At the PBE level, rhombohedral ordered Mg0.5Zn0.5O (R-3m, rhombohedral) (-2.4% (0001) biaxial strain) shows a strain energy per atom of 13.13 meV per atom and a direction-averaged in-plane stress σ_ip (positive for tension) of -8.920 GPa.